Calculated properties

Within r2SCAN + T-matrix and Boltzmann transport, W on Si's site in 4H-SiC (space group P63mc) (4H polytype, quasi-cubic (k) Si site, neutral, 2 unpaired electrons, 1e20 defects/cm³, 300 K, relaxation-time approximation) (remark: this method missed its lab check; leaves out scattering by the defect's spin or reorientation) is found to have a cut-off frequency below which phonon modes account for 50% of the lattice heat conduction of 6.2 THz and a phonon mean free path (MFP) at which cumulative κ reaches 50% of the total of 84 nm.
Within HSE06 (partly with r2SCAN force constants) + T-matrix and Boltzmann transport, Mg on C's site in C (space group Fd-3m) (charge +1, 3 unpaired electrons, no free-carrier scattering, 1e20 defects/cm³, 300 K, relaxation-time approximation) (remark: the same calculation in r2SCAN missed its lab check on dopants that give free carriers; leaves out scattering by the defect's spin or reorientation; from a small supercell, whose images affect the defect strongly) is found to have a cut-off frequency below which phonon modes account for 50% of the lattice heat conduction of 8.5 THz and a phonon mean free path (MFP) at which cumulative κ reaches 50% of the total of 370 nm.